{"compound": "MoFeCo₃", "space_group": "P1", "method": "r2SCAN", "remark": "doubtful: the cell and its end members may not have kept one structure", "energy of mixing from MoFe4 and MoCo4 in the I4/m structure [meV/atom]": 29.81}